Crystal  Symmetry  System  Method  Remark  r_min(Ti–B), charge state q = 0 [angstrom]
B4C  Cm, monoclinic  titanium in an interstitial position (Ti_i)  DFT-r2SCAN  this charge state isn't settled  1.94